When Nb₄CuGa (I422, tetragonal) is calculated with hybrid DFT (HSE06), the mean atomic volume is 16.5 A^3/atom.

When PdAl₄Si (P4/mmm, tetragonal) is calculated with DFT (r2SCAN), the mean density of states in a window of roughly ±0.2 eV centred on E_F is 0.296 states/eV per atom.

We ran DFT (PBEsol) on ZrPtPdZn (I4̄m2, tetragonal) (remark: doubtful) and found that its bulk resistivity at room temperature is 47.5 uOhm cm.

When LaScCu₂O₄ (P3̄m1, trigonal) is calculated with GW (G0W0 from r²SCAN), the computed VBM–CBM gap is 3.51 eV.

We ran MACE-MPA-0 (machine-learned potential) on Y2HfN3 (C2/m) and found that its mean atomic volume is 13.6 A^3/atom.

When Zr2Te3SeCl4 (Cm) (+4.5% shear strain between [100] and [010]) is calculated with BEEF-vdW, the computed VBM–CBM gap is 0.72 eV.

We ran DFT (r2SCAN) on IrPSe (Pmn2₁, orthorhombic) and found that its mean atomic volume is 17.1 A^3/atom.

When Ti₃Mo₃Ge₂Si (P6̄2m, hexagonal) (-1% strain applied along the [0001] axis) is calculated with hybrid DFT (HSE06) (remark: without LO-TO splitting), the highest optical phonon frequency at Γ is 454 cm^-1.